Calculated properties

When V [Im-3m, #229] ([111] tensile deformation with full transverse and shear relaxation) is calculated with r2SCAN, the separation of the neighboring vanadium atoms pulled apart most under tensile loading to 6.9% strain is 2.761 Å, the separation of the neighboring vanadium atoms pulled apart most under tensile loading to 7.5% strain is 2.777 Å, the separation of the neighboring vanadium atoms pulled apart most under tensile loading to 10% strain is 2.841 Å, the separation of the neighboring vanadium atoms pulled apart most under tensile loading to 12.5% strain is 2.906 Å, the separation of the neighboring vanadium atoms pulled apart most under tensile loading to 15% strain is 2.970 Å and the separation of the neighboring vanadium atoms pulled apart most under tensile loading to 17.5% strain is 3.035 Å.